First-principles data

short-circuited Ru(0001)/Pca2_1-Hf0.5Zr0.5O2(111)/Ru(0001) heterostructure, 6 cation planes thick, ordered alloy, hcp Ru strained to fit the film, abrupt single-domain model, polarization counted from cubic fluorite, with V in place of all the outermost cations and 1/2 O added for each outermost cation at its top interface, polarized away from the top interface | r²SCAN+rVV10 (remark: the same calculation in HSE06 missed its lab check; sensitive to spin) | electron barrier (interface that the polarization points away from) 2.05 eV | electron barrier (interface that the polarization points toward) 2.08 eV | hole barrier (interface that the polarization points away from) 2.49 eV | hole barrier (interface that the polarization points toward) 2.46 eV
missing As atom near the interface of Al2O3 on In0.5Ga0.5As(001) terminated by cations, 7.9 Å inside In0.5Ga0.5As from interface 1, the cation-terminated top In0.5Ga0.5As (001) surface capped by Al2O3 | HSE06 hybrid DFT (remark: one site in one model; one charge is only metastable; this method missed its lab check) | transition level above valence band of In0.5Ga0.5As (+1/0) 0.76 eV | transition level above valence band of In0.5Ga0.5As (+1/-1) 0.72 eV | transition level above valence band of In0.5Ga0.5As (0/-1) 0.68 eV | transition level above valence band of In0.5Ga0.5As (-1/-2) 1.15 eV